DFT results

crystal  system  method  diffusion barrier height [RT]  log10 of the zero-pressure isotherm slope (Henry constant) in mmol/(g bar)
CAN-type SiO2 at 346 K and 8 bar  CF4 alone  VASP (PBE-D3)  0.0931  0.315